Calculated properties

| crystal | symmetry | system | theory | remark | result |
|---|---|---|---|---|---|
| K6Si2O7 | P21/c, No. 14 | boron dopant on a silicon site | r2SCAN with HSE06 band edges | - | number of singly occupied orbitals in the 0 charge state 1; number of singly occupied orbitals in the -1 charge state 0.00 |
| orthorhombic LaLuO3 | - | vanadium dopant on a lutetium site | r2SCAN with HSE06 band edges | - | number of singly occupied orbitals in the +2 charge state 0.00; number of singly occupied orbitals in the +1 charge state 1; number of singly occupied orbitals in the 0 charge state 2; number of singly occupied orbitals in the -1 charge state 3 |
| Rb2Li14Pb3O14 | Immm, No. 71 | interstitial hydrogen atom | r2SCAN with HSE06 band edges | further charges may be stable | number of singly occupied orbitals in the +1 charge state 0.00; number of singly occupied orbitals in the 0 charge state 1 |
| alpha-Mg2V2O7 | - | nitrogen dopant on an oxygen site, 4e Wyckoff site, (x, y, z) = (0.17, 0.13, 0.96) | r2SCAN with HSE06 band edges | further charges may be stable | number of singly occupied orbitals in the +3 charge state 0.00; number of singly occupied orbitals in the +2 charge state 1; number of singly occupied orbitals in the 0 charge state 1; number of singly occupied orbitals in the -1 charge state 0.00 |
| Cu2MgSiSeS3 | Cm | N on Se's site | r2SCAN with HSE06 band edges | further charges may be stable | number of singly occupied orbitals in the 0 charge state 1; number of singly occupied orbitals in the -1 charge state 0.00 |
| Ba6SnNb4O18 | R-3m, No. 166 | oxygen vacancy, 18h position, fractional coordinates 0.16, 0.84, 0.53 | r2SCAN with HSE06 band edges | further charges may be stable | number of singly occupied orbitals in the +2 charge state 0.00; number of singly occupied orbitals in the +1 charge state 1; number of singly occupied orbitals in the 0 charge state 0.00 |
| Cd4ZnTe5 | R3m, No. 160 | cadmium vacancy, 3a site at (0, 0, 0.4) | r2SCAN+rVV10 with HSE06 band edges | further charges may be stable | number of singly occupied orbitals in the -1 charge state 1; number of singly occupied orbitals in the -2 charge state 0.00 |
| pre-perovskite PbTiO3 | I4/m | Nb on Ti's site | r2SCAN with HSE06 band edges | - | number of singly occupied orbitals in the +1 charge state 0.00; number of singly occupied orbitals in the 0 charge state 1 |
| Pb2B2O5 | P1, No. 1 | silicon dopant on a boron site, 1a site at (0.2, 0.35, 0.01) | r2SCAN with HSE06 band edges | further charges may be stable | number of singly occupied orbitals in the +1 charge state 0.00; number of singly occupied orbitals in the 0 charge state 1 |
| Cu3NbSe2S2 | Cmm2, No. 35 | sulfur vacancy | r2SCAN with HSE06 band edges | - | number of singly occupied orbitals in the +1 charge state 1; number of singly occupied orbitals in the 0 charge state 0.00; number of singly occupied orbitals in the -1 charge state 1 |
| Cu2Al2TeS3 | C2, No. 5 | nitrogen dopant on a tellurium site | r2SCAN with HSE06 band edges | further charges may be stable | number of singly occupied orbitals in the 0 charge state 1; number of singly occupied orbitals in the -1 charge state 0.00 |
| B1 SrTe | - | tellurium self-interstitial | r2SCAN+rVV10 with HSE06 band edges | - | number of singly occupied orbitals in the +1 charge state 1; number of singly occupied orbitals in the 0 charge state 0.00 |